Computed values

When a Zn atom (bonded to 4 O; 3.96 Å from the defect) at an O vacancy (charge 0; the missing O was bonded to 3 Ga; nearest metals Ga at 1.4 Å, Ga at 1.7 Å, Ga at 1.9 Å, Zn at 3.5 Å and Zn at 3.5 Å) in amorphous In-Ga-Zn oxide (In:Ga:Zn = 1:3:2) is calculated with DFT (r2SCAN) (remark: such values missed their lab check; a learned potential made the glass), the ⁶⁷Zn NQCC (C_Q) is -11.7 MHz and the quadrupolar asymmetry parameter ηQ is 0.68.

When CF4 on H-terminated Si(111), all top-layer Si dangling bonds capped by H (not dissociated, surface concentration 0.87E14 cm-2) is calculated with ωB97M-V//r²SCAN+rVV10 (remark: not checked against measurements), the binding energy to the surface (negative if bound) is -0.14 eV.

When the gas-phase reaction SbH2(OEt) → SbH + EtOH is calculated with ωB97M-V//PBE0-D3(BJ) (remark: not checked against measurements; the products need a change of spin), the one-step enthalpic barrier at 298 K is 197.6 kJ mol⁻¹, the Gibbs free energy of activation at 298 K and 1 bar (one step) is 196 kJ mol⁻¹, the Gibbs free energy of activation at 500 K and 1 bar (one step) is 195 kJ mol⁻¹ and the Gibbs free energy of activation at 700 K and 1 bar (one step) is 194 kJ mol⁻¹.

We ran ωB97M-V//ωB97X-D3(BJ) on the gas-phase dissociation (SiMe2OMe)2O⁺ (rearranged) → CH3OSi(CH3)OSi(CH3)2OCH3⁺ (rearranged) + CH3 (parent molecule: 1,3-dimethoxytetramethyldisiloxane) (remark: not checked against measurements) and found that its E_diss at 0 K is 0.24 eV.

When a freestanding HfO2 membrane with (110) faces and 8 cation layers, derived from the tetragonal P42/nmc polymorph (top and bottom surfaces each with 2 H2O added per 26 Å², Miller indices of the 3.6 × 3.6 × 5.2 Å cell) is calculated with HSE06 on r²SCAN+rVV10 geometries (remark: not checked against measurements; it may have no barrier to the lower form; sensitive to the arrangement of H; only metastable), the abs(E_vac(top face) − E_vac(bottom face)) is 0.01 eV and the change in ionization potential relative to the bare film (from the bulk VBM, averaged over both surfaces) is -2.29 eV.

When a surface Zn atom (bonded to 3 O, and to O of the adsorbate; 1.8 Å below the adsorbate-free surface's top heavy atom) beside intact adsorbed Mo(CO)6 on bare amorphous InGaZnO4 (coverage 0.86 per nm²) is calculated with r²SCAN on r²SCAN+rVV10 geometries (remark: one small patch, and a learned potential made the glass), the ground-state QTAIM charge of Zn is 1.30 e and the net Bader charge of the core-ionized zinc atom, core-hole charge included is 1.89 e.

We ran RPBE on cubic Ta (Im-3m, cubic) (shear plane (112), shear direction [-1-11], isotropic tension held at 2 GPa, remaining stresses relaxed, with the hydrostatically expanded crystal as the stress and strain reference) and found that its true shear stress τ at γ = 1.4% is 0.70 GPa, its true shear stress τ at γ = 3.5% is 1.77 GPa, its true shear stress τ at γ = 7% is 3.45 GPa, its true shear stress τ at γ = 10.5% is 4.73 GPa and its true shear stress τ at γ = 14% is 5.40 GPa.

We ran DFT (r2SCAN) on a Ga atom (neighbours O at 1.83, 1.90 and 1.91 Å; nearest metal Zn at 2.86 Å; 1.88 Å from the defect) with the most spin in its sphere at an O vacancy (charge +1; the missing O was bonded to 1 In and 2 Ga; nearest metals Ga at 1.7 Å, Ga at 1.9 Å, In at 2.6 Å, Ga at 3.1 Å and Zn at 3.4 Å) in amorphous In-Ga-Zn oxide (In:Ga:Zn = 2:1:2) (remark: a learned potential made the glass; this form is never the stable one in HSE06) and found that its integrated s spin density within the atom's PAW sphere is 0.058 electrons, its p-projected spin density integrated over the atomic PAW sphere is 0.081 electrons and its l = 2 spin population in the atom's PAW augmentation sphere is 0.013 electrons.

We ran PBE0-D3(BJ)//ωB97X-D3(BJ) on the gas-phase dissociative electron attachment e⁻ + 1-C6H12 → CH3CH2CH2CHCHCH2⁻ + H (parent molecule: 1-hexene) (remark: not checked against measurements) and found that its Eth (thermochemical, 0 K) is 2.94 eV.

When an O atom (bonded to 4 Zn; 3.19 Å from the defect) at an O vacancy (charge 0; the missing O was bonded to 4 Zn; nearest metals Zn at 1.5 Å, Zn at 1.5 Å, Zn at 1.8 Å, Ga at 2.9 Å and Zn at 3.0 Å) in a-Ga-Zn-O (cation ratio Ga:Zn = 1:2) is calculated with LAK on r²SCAN geometries (remark: such values missed their lab check; a learned potential made the glass), the C_Q(¹⁷O) is -1.80 MHz.

When a Ga dangling bond (backed by three N) near the interface of Al2O3 on Al0.25Ga0.75N(0001) (0.9 Å into the Al0.25Ga0.75N from interface 1, the Ga face, (0001), of Al0.25Ga0.75N against Al2O3, total charge 0, reaction: Ga• + NH3 → Ga-NH2 + H) is calculated with RPBE + transition-state theory with a kT/h prefactor (remark: one path at one site in one model; the released atom ends up bonded, not free; not checked against measurements), the decadic logarithm of the ZPVE-corrected rate constant of the reverse reaction in s⁻¹ at 125 °C is 8.6 and the decadic logarithm of the ZPVE-corrected rate constant of the reverse reaction in s⁻¹ at 400 °C is 10.6.

When gaseous RhH(PF3)⁻ (doublet, anion of: hydrido(trifluorophosphine)rhodium) is calculated with ωB97X-D3(BJ), the Rh–H distance is 1.745 Å, the Rh–P distance is 2.084 Å and the H–Rh–P angle is 180 degrees.

We ran HSE06 on r²SCAN+rVV10 geometries on a self-supporting (112)-cut sheet of tetragonal anatase (I41/amd) TiO2 made up of 6 layers of cations (biaxially strained by -2%, no adsorbates) (remark: not checked against measurements) and found that its surface energy per unit area (mean of both faces, relative to the equally strained crystal) is 0.94 J/m² and its abs(E_vac(top face) − E_vac(bottom face)) is 0.00 eV.

When the etch step *CuF + *F → CuF2(g) (the Cu is an adatom, and takes F from the terrace) on Cu(111) whose terrace holds 4.6 F atoms per nm² (surface area of 0.88 nm² per cell) is calculated with transition-state theory on RPBE//r²SCAN+rVV10 (remark: not checked against measurements; the products lie above the transition state), the lg k from the beginning of the path, k in s⁻¹, at 25 °C is 11.1 and the lg k from the beginning of the path, k in s⁻¹, at 250 °C is 12.0.

We ran r²SCAN+rVV10//PBE0-D3(BJ) on the gas-phase reaction CH3C(CH3)O → CH3CO + CH3 and found that its molar enthalpy of reaction at 298 K is 327.6 kJ mol⁻¹.

We ran DFT (r2SCAN) on the asymmetric 40.5° grain boundary (5 -14 3)/(-5 -13 6) (Σ23) in fcc Ag (remark: not checked against measurements) and found that its interfacial energy of the grain boundary is 0.6 J/m².

We ran RPBE ΔSCF on r²SCAN+rVV10 geometries on an N atom (in C11H24HfN3, which has no bond to the surface; bonded to H, 2 C and Hf) of reacted HfCp(NMe2)3 (turned into C11H24HfN3 (with H from the slab, with no bond to the surface)) on Ru(0001) slab with H adatoms in threefold fcc sites at full monolayer coverage (adsorbate coverage of 0.99 per nm²) (remark: not checked against measurements; other products may be lower; the hole is probably overscreened in this small cell; a charge-transfer final state, so the main line may lie higher) and found that its ΔEB(N 1s) relative to gas-phase CpHf(NMe2)3 (N bound to 2 C and Hf), with Φ of the adsorbate-free surface added to the adsorbate's EB is 2.85 eV.

When Rh(EtCp)(cod) adsorbed on Rh(211) (cod: 1,5-cyclooctadiene) is calculated with r²SCAN+rVV10//rev-vdW-DF2 (remark: the same calculation in rev-vdW-DF2 missed its lab check; some starts fell apart, so it may be short-lived; the slab's lower magnetic state isn't used), the ΔE_ads (negative for stable adsorption) is -3.89 eV and the formation energy (reference species: Rh(s), CH4(g), H2(g)) is 12.97 eV.

We ran r²SCAN + spin-orbit coupling + Boltzmann transport with a constant mean free path on cubic Lu-Ru compound LuRu (Pm-3m, cubic) (r2SCAN lattice parameters and atomic positions) (remark: not checked against measurements) and found that its orbital magnetoresistance with the field perpendicular to the current (three-axis average, field × mean free path = 100 T nm) is 0.67 %, its orbital magnetoresistance with the field perpendicular to the current (three-axis average, field × mean free path = 1000 T nm) is 21 %, its longitudinal orbital MR ratio [ρ(B) − ρ(0)]/ρ(0) at Bℓ = 100 T nm, three-axis mean is 0.25 % and its longitudinal orbital MR ratio [ρ(B) − ρ(0)]/ρ(0) at Bℓ = 1000 T nm, three-axis mean is 7.7 %.

We ran r²SCAN+rVV10//rev-vdW-DF2 on the surface reaction Al(CH3)3* + TiBr4* → Al(CH3)3Br* + TiBr3* on the Al-terminated γ-TiAl(110) surface (remark: the same calculation in rev-vdW-DF2 missed its lab check; the energy of spin polarization is rev-vdW-DF2's; may be too high, as its change with spin is borrowed; the path may rise further; a much lower path may exist; only an estimate, as no saddle converged; the slab's lower magnetic state isn't used) and found that its barrier height from the separately adsorbed reactants is 2.86 eV.

When the reaction Si2H6* → SiH3SiH2* + H* on Ru/Si-terminated CsCl-type RuSi(110) is calculated with rev-vdW-DF2 (remark: it probably has a faster way to split), the transition-state Si–H bond length for the bond being broken is 3.38 Å, the TS imaginary mode frequency with a frozen slab (absolute value) is 498 cm-1, the net charge on the adsorbate at the saddle point (Bader partitioning) is 0.26 e and the zero-point energy contribution to the forward activation barrier is -0.11 eV.

We ran ωB97M-V/SMD//B3LYP-D4 on the intermediate in the aqueous cleavage of the Ga-As bond of Ga(OH)2(H2O)-AsH2 (a cluster model of GaAs) by acid hydrolysis with H3O⁺ (no further explicit waters, etchant at 1 mol/L, hydrolysis; at this point: with the bond whole and no new group other than water on the metal) and found that its Ga-As WBO (bond to leaving group) is 0.73, its intrinsic atomic orbital (IAO) charge on the Ga center is 1.24 e and its IAO partial charge of the leaving arsenic atom is 0.42 e.

When a Ge atom (in GeH; bonded to H, and to 4 W of the surface) of reacted GeH4 (split into GeH (on W) and 3 × H (on W)) on adsorbate-free W(110) (adsorbate coverage of 0.88 per nm²) is calculated with PBEsol ΔSCF on r²SCAN+rVV10 geometries (remark: not checked against measurements; a 3p hole stands in for the 3d one; other products may be lower), the germanium 3d5/2 core-electron binding energy shift (ΔCEBE) from Ge bonded to 4 H in gaseous GeH4, after addition of the work function of the surface without adsorbate is -3.27 eV.

We ran r²SCAN+rVV10 on a gain peak (mostly the symmetric N-H stretch of weakly hydrogen-bonded NH2 bonded to Si) in the infrared difference spectrum (after less before, reacting groups only, field normal to the surface, 20 cm-1 line width) of the step N-H* + MoF6 → N-MoF5* + HF on (0001)-oriented β-Si3N4 with 6.0 NH2 and 6.0 NH surface species per nm² (in-plane cell area of 1.5 nm²) (remark: such values missed their lab check in r2SCAN+rVV10; the product may have lower forms) and found that its harmonic vibrational frequency is 3485 cm-1.

When the reaction C3H9Si* + H2O → C3H10OSi + H* at a full inhibitor layer of (dimethylamino)trimethylsilane (bound by SiMe3(NMe2) → SiC3H9* + C2H6N*; 1.3 per nm²) on bare C54-TiSi2(001) slab (A = 1.57 nm² per cell) is calculated with r²SCAN+rVV10 (remark: the slab has a lower form), the lower limit of the transition-state imaginary frequency is 1292 cm-1 and the ΔE_ZPE of the transition state with respect to the isolated reactants is -0.07 eV.

We ran hybrid DFT (HSE06) on wurtzite ZnO:Sc with 4.17% cation-site substitution and 2.08% of cation sites vacant for charge compensation (no applied stress, one SQS realization with cell contents Zn45Sc2O48) (remark: this method missed its lab check) and found that its computed VBM–CBM gap (counting any defect levels) is 2.35 eV.

We ran LAK ΔSCF on r²SCAN geometries on an O atom (neighbours Zn at 1.88 Å (which has 4 O), In at 2.12 Å (6 O), In at 2.17 Å (6 O), In at 2.60 Å (5 O); 2.65 Å from the defect) at interstitial H (charge -1; as H on metal; nearest metals In at 1.9 Å, In at 1.9 Å, Zn at 3.5 Å, Zn at 3.5 Å and In at 3.6 Å) in amorphous In-Ga-Zn-O (In:Ga:Zn = 4:2:3) (remark: not checked against measurements; a learned potential made the glass; usually not the lowest form at this charge; includes a lasting rearrangement of the glass; without the cell's charged background, about 0.2 eV higher per unit of positive charge) and found that its O 1s core-level binding energy shift relative to the O average in the defect-free film is -0.72 eV.

When As on B's site in zinc-blende BP (F-43m) (neutral, 1e20 defects/cm³, 300 K, relaxation-time approximation) is calculated with r²SCAN + T-matrix and Boltzmann transport (remark: this method missed its lab check; rough, as its electronic state depends on the k-points), the upper cutoff frequency for 50% of the cumulative phonon thermal conductivity is 4.9 THz and the phonon mean free path at 50% cumulative thermal conductivity is 120 nm.

When an Al atom (bonded to 4 O at 1.77 to 1.89 Å; 1.3 Å from the defect's centre; 2.1 Å into the amorphous Al2O3 from the interface) at an O vacancy with added 2 H (charge +2; 1.4 Å into the amorphous Al2O3 from the interface) in a stack of all-amorphous Al2O3-on-InGaZn4O7 stack is calculated with HSE06 ΔSCF (remark: atoms' shifts narrowly missed their lab check; one small model of the interface; includes a wider rearrangement of the stack; the frozen core made Al's shifts 12% off in test molecules), the ΔBE(Al 2p) vs. the interior mean of defect-free amorphous Al2O3 is 1.16 eV.

When D513 Cu2Al3(11-20) with 16.2 O atoms per nm², deposited at random and annealed (averaged over 2 configurations, surface cell area 142 Å²) is calculated with DFT (r2SCAN), the mean interatomic distance of bonded Al–O pairs linking added atoms and substrate is 1.78 Å and the mean interatomic distance of bonded Cu–O pairs linking added atoms and substrate is 2.06 Å.

When the gas-phase insertion In(CH3)3 + SiCl2 → In(SiCl2CH3)(CH3)2 is calculated with r²SCAN-D4//ωB97X-D3(BJ), the enthalpy change from reactants to products at 298 K is -213.8 kJ mol⁻¹.

When a nitrogen-for-oxygen substitution (N_O) in quartz-type GeO2 (charge +1, spin 1, about C1 symmetry, nucleus: Ge with 3 O at 1.71 to 1.72 Å and 1 N at 1.95 Å, 1.95 Å from the atom with the most spin) is calculated with PBEsol on HSE06 geometries (remark: a lower, rearranged state exists), the ⁷³Ge quadrupolar coupling constant is -51.9 MHz and the N↑ − N↓ in the atom's Voronoi cell is -0.005 electrons.